1. ZrNbAl (I4/mmm): PBEsol+DMFT largest lasting moment of a d shell in the paramagnet 0.103 μB, largest instantaneous moment of a d shell 1.745 μB, mass enhancement of the quasiparticles 1.056